ordered Mg$_{0.5}$Zn$_{0.5}$O(11$\bar{2}$0) slab in R3m, rhombohedral, 9.8-Å-thick slab by WC -> ionization potential (IP) 5.6 eV
pyrite-type MgF$_{2}$(001) slab, 10.0-Å-thick slab by PBE0@PBE -> ionization potential (IP) 10.5 eV
Cd$_{2}$HgSSe$_{2}$(100) slab in Imm2, orthorhombic, 6.4-Å-thick slab by PBE+D3(BJ) -> ionization potential (IP) 5.5 eV
ordered PbS$_{0.5}$Te$_{0.5}$(11$\bar{2}$0) slab in R$\bar{3}$m, rhombohedral, 8.7-Å-thick slab by GGA-PBEsol -> ionization potential (IP) 4.7 eV
ordered W$_{0.5}$Mo$_{0.5}$Te$_{2}$ in Cm, monoclinic, sheet, number of layers: 2 by BLYP (remark: doubtful) -> ionization potential (IP) 4.4 eV
WMo$_{2}$S$_{4}$Se$_{2}$ in Cm, monoclinic, sheet, number of layers: 2 by PBE+D3(BJ) (remark: doubtful) -> ionization potential (IP) 5.1 eV
Y$_{2}$ScInN$_{4}$(11$\bar{2}$0) slab in R$\bar{3}$m, rhombohedral, 6.7-Å-thick slab by GGA-PBEsol -> ionization potential (IP) 3.3 eV
LiGaTe$_{2}$(11$\bar{2}$0) slab in R3m, rhombohedral, 11.0-Å-thick slab by r²SCAN -> ionization potential (IP) 5.5 eV